DFT results

crystal; system; method; remark; domain wall energy [mJ/m²]
180° polarization domain wall on the (010) plane of orthorhombic Hf₀.₈₀₆Ce₀.₁₉₄O₂ (space group No. 29, Pca2_1); tetragonal distortion pattern preserved across the wall, polar layers aligned, single random configuration of 216 sites; PBEsol on r²SCAN+rVV10 geometries; "not checked against measurements; a layer may have turned towards the monoclinic phase; the walls aren't all flat"; 165
180° polarization domain wall on the (010) plane of orthorhombic Hf₀.₉₆₄Si₀.₀₃₆O₂ (space group No. 29, Pca2_1); phase flip of the tetragonal pattern, polar layers coincident across the wall, Pbca-like local stacking, a single random decoration of 168 lattice sites; HSE06 on r²SCAN+rVV10 geometries; "not checked against measurements; a lower form on the path isn't counted"; 4
180° domain wall parallel to (10-10) in CdSe (wurtzite, P6_3mc); IDB* (zigzag) inversion domain wall, biaxial strain -3% normal to the polar axis; PBEsol; "not checked against measurements; the functionals may have ended in unlike forms of the wall"; 114.4